Computed values

orthorhombic (Pca2_1) Hf0.5Zr0.5O2(001) ferroelectric capacitor with Mo(110) electrodes at zero bias, 8 cation planes thick, ordered alloy, bcc Mo strained to fit the film, abrupt single-domain model, polarization counted from cubic fluorite, with Nb in place of the metal of the electrode's first plane at its top interface, polarized toward the top interface, at the interface that the polarization points toward by r2SCAN+rVV10 (remark: not checked against measurements; the film reconstructed here) => density of atomic contacts across the interface between film-side O and electrode-side Nb 13.9 per nm², d_min(O_film–Nb_electrode) 2.08 Å, mean interfacial bond length between film O and electrode Nb 2.20 Å, density of atomic contacts across the interface between film-side Zr and electrode-side Nb 13.9 per nm², d_min(Zr_film–Nb_electrode) 2.92 Å, mean interfacial bond length between film Zr and electrode Nb 3.27 Å